Within r²SCAN, V₈Mn₁₂C₅ (Pmmm) (remark: the magnetic order is undecided) is found to have a maximum on-site magnetic moment of 3.79 μ_B, a μ_0M_s of 0.28 T and a magnitude of the spin polarisation P at the Fermi energy of 7 %.